Simulation summary

Sc4Pd2CuGa [R-3m, rhombohedral] by DFT (r2SCAN) -> imaginary part of the interband dielectric function at 0.5 eV 99, imaginary part of the interband dielectric function at 0.75 eV 37, imaginary part of the interband dielectric function at 1 eV 15, imaginary part of the interband dielectric function at 1.25 eV 8.4, imaginary part of the interband dielectric function at 1.5 eV 7.0, imaginary part of the interband dielectric function at 2 eV 7.5
Ca5Au3 [I4/mcm, tetragonal] by DFT (r2SCAN) -> imaginary part of the interband dielectric function at 3 eV 1.8, imaginary part of the interband dielectric function at 5 eV 4.7